HSE06 on r2SCAN geometries run on InGaZnO4 (amorphous, low density, 4.75 g/cm³), O atom (bonded to 2 In and 2 Zn; 3.68 Å from the defect) at an O vacancy holding one H (charge +1; as H on metal; the missing O was bonded to 2 In, 1 Ga and 1 Zn; nearest metals Zn at 2.1 Å, Ga at 2.2 Å, In at 2.6 Å, In at 2.7 Å and Ga at 3.3 Å) (remark: such values missed their lab check; a learned potential made the glass) finished: NQCC C_Q for ¹⁷O = 2.49 MHz